DFT results

## HCaOCl [P63mc]
DFT-PBEsol results
theoretical widest gap near the Fermi level: 5.240 eV
theoretical gap between filled and empty levels: 5.240 eV

## GeSi2 [Cm, no. 8]
DFT (LDA) results
theoretical widest gap near the Fermi level: 0.294 eV
theoretical gap between filled and empty levels: 0.294 eV

## SbOBr [P4/nmm, no. 129]
r2SCANh results
theoretical widest gap near the Fermi level: 2.351 eV
theoretical gap between filled and empty levels: 2.351 eV

## Zn3InAlO6 [R3m, no. 160]
DFT-PBEsol results
theoretical widest gap near the Fermi level: 1.313 eV
theoretical gap between filled and empty levels: 1.313 eV

## rutile MgF2, neutral point defect v_F, simulation box of 24 atoms
DFT-PBEsol results
theoretical widest gap near the Fermi level: 4.772 eV
theoretical gap between filled and empty levels: 0.563 eV
measured: undoped MgF2 (P42/mnm): optical gap = 11.8 eV (single crystal, approximate one-photon absorption edge)

## In2GaP3 [P3m1], Mg substituting for In (site 2 of 2), 1 in 8
PW91 results
theoretical widest gap near the Fermi level: 0.510 eV
theoretical gap between filled and empty levels: 0.000 eV

## perovskite KMgF3
hybrid DFT (HSE06) results
theoretical widest gap near the Fermi level: 9.654 eV
theoretical gap between filled and empty levels: 9.654 eV

## Ruddlesden–Popper Ba3Zr2O7
DFT (r2SCAN) results
theoretical widest gap near the Fermi level: 3.703 eV
theoretical gap between filled and empty levels: 3.703 eV